Calculated properties

Mo in place of one Ni atom 5.0 Å below the Ni/Si-terminated NiSi(010) surface, axes b < a < c / rev-vdW-DF2 / Δz of Mo from the topmost clean-surface atoms (positive outward) -4.90 Å / off-centre displacement of the molybdenum atom 0.18 Å / d<sub>min</sub>(Mo–Si) 2.37 Å / d<sub>min</sub>(Mo–Ni) 2.68 Å / Bader effective charge of Mo 0.04 e / max. host atom displacement 0.21 Å
(110) face of tantalum with one molybdenum atom incorporated substitutionally in its first atomic layer / rev-vdW-DF2 / Δz of Mo from the topmost clean-surface atoms (positive outward) -0.09 Å / off-centre displacement of the molybdenum atom 0.09 Å / d<sub>min</sub>(Mo–Ta) 2.69 Å / Bader effective charge of Mo -0.54 e / max. host atom displacement 0.07 Å
Mo in place of one Si atom 4.1 Å below the Si-terminated NbSi2(10-12) surface / rev-vdW-DF2 / Δz of Mo from the topmost clean-surface atoms (positive outward) -3.93 Å / off-centre displacement of the molybdenum atom 0.25 Å / d<sub>min</sub>(Mo–Si) 2.59 Å / d<sub>min</sub>(Mo–Nb) 2.60 Å / Bader effective charge of Mo 0.03 e / max. host atom displacement 0.22 Å
Mo in place of one Cu atom 3.6 Å below the Cu(100) surface / rev-vdW-DF2 / Δz of Mo from the topmost clean-surface atoms (positive outward) -3.56 Å / off-centre displacement of the molybdenum atom 0.00 Å / d<sub>min</sub>(Mo–Cu) 2.57 Å / Bader effective charge of Mo 0.48 e / max. host atom displacement 0.10 Å
Si-terminated PtSi(011) with one Pt atom 1.0 Å below the surface replaced by Mo, indices refer to a cell with b < a < c / rev-vdW-DF2 / Δz of Mo from the topmost clean-surface atoms (positive outward) -0.71 Å / off-centre displacement of the molybdenum atom 0.27 Å / d<sub>min</sub>(Mo–Si) 2.42 Å / d<sub>min</sub>(Mo–Pt) 2.93 Å / Bader effective charge of Mo 0.22 e / max. host atom displacement 0.17 Å
Al/Sc-terminated Al<sub>3</sub>Sc(111) with one Al atom 4.9 Å below the surface replaced by Mo / rev-vdW-DF2 / Δz of Mo from the topmost clean-surface atoms (positive outward) -4.92 Å / off-centre displacement of the molybdenum atom 0.01 Å / d<sub>min</sub>(Mo–Al) 2.80 Å / d<sub>min</sub>(Mo–Sc) 2.87 Å / Bader effective charge of Mo -1.17 e / max. host atom displacement 0.12 Å
Mo in place of one W atom 5.1 Å below the Si-terminated tetragonal WSi2(112) surface / rev-vdW-DF2 / Δz of Mo from the topmost clean-surface atoms (positive outward) -5.11 Å / off-centre displacement of the molybdenum atom 0.00 Å / d<sub>min</sub>(Mo–Si) 2.58 Å / Bader effective charge of Mo 0.15 e / max. host atom displacement 0.19 Å
substitutional Mo on one Si site 3.1 Å below the Si-terminated C54-TiSi<sub>2</sub>(111) surface, lattice parameters a < b < c / rev-vdW-DF2 (remark: the clean surface is partly reconstructed) / Δz of Mo from the topmost clean-surface atoms (positive outward) -2.97 Å / off-centre displacement of the molybdenum atom 0.25 Å / d<sub>min</sub>(Mo–Ti) 2.59 Å / d<sub>min</sub>(Mo–Si) 2.61 Å / Bader effective charge of Mo -0.14 e / max. host atom displacement 0.17 Å
Mo in place of one Si atom 1.9 Å below the Co/Si-terminated CoSi2(110) surface / rev-vdW-DF2 / Δz of Mo from the topmost clean-surface atoms (positive outward) -1.80 Å / off-centre displacement of the molybdenum atom 0.07 Å / d<sub>min</sub>(Mo–Co) 2.30 Å / d<sub>min</sub>(Mo–Si) 2.69 Å / Bader effective charge of Mo 0.69 e / max. host atom displacement 0.14 Å
substitutional Mo on the Rh site 3.3 Å below the Si-terminated (011) surface of MnP-type RhSi, indices refer to a cell with b < a < c / rev-vdW-DF2 / Δz of Mo from the topmost clean-surface atoms (positive outward) -3.19 Å / off-centre displacement of the molybdenum atom 0.15 Å / d<sub>min</sub>(Mo–Si) 2.49 Å / d<sub>min</sub>(Mo–Rh) 2.84 Å / Bader effective charge of Mo 0.30 e / max. host atom displacement 0.10 Å
Mo substituting for one Al atom at a depth of 5.4 Å in Al-terminated Al<sub>3</sub>Ti(110) / rev-vdW-DF2 / Δz of Mo from the topmost clean-surface atoms (positive outward) -5.33 Å / off-centre displacement of the molybdenum atom 0.03 Å / d<sub>min</sub>(Mo–Al) 2.72 Å / d<sub>min</sub>(Mo–Ti) 2.81 Å / Bader effective charge of Mo -1.45 e / max. host atom displacement 0.06 Å
Mo in place of one Si atom 0.4 Å below the Sc-terminated ScSi(010) surface, axes c < a < b / rev-vdW-DF2 (remark: run without spin, though it may be magnetic) / Δz of Mo from the topmost clean-surface atoms (positive outward) -0.23 Å / off-centre displacement of the molybdenum atom 0.17 Å / d<sub>min</sub>(Mo–Si) 2.54 Å / d<sub>min</sub>(Mo–Sc) 2.65 Å / Bader effective charge of Mo -1.27 e / max. host atom displacement 0.09 Å